- Y5C3 (R-3m): r²SCAN+rVV10 enthalpy of formation -0.43 eV/atom
- Ag3LiO2 (Ibam): r²SCAN with independent particles and HSE06's gap, where absorption reaches 1 per μm (remark: 0.57 eV above the gap) photon energy at which the absorption coefficient reaches 1 μm⁻¹ 2.41 eV
- Zr3Ti2Si3B (P63/mcm): r2SCAN (remark: the magnetic order is undecided) magnetization M 0.00 μB per atom
- CdRbSb (P213), temperature: 300: r2SCAN proportion of heat-carrying phonon scattering due to four-phonon interactions in an r2SCAN BTE calculation at 300 K 8 %, phonon mean free path at 50% cumulative lattice thermal conductivity at 300 K (BTE, r2SCAN) 18.4 nm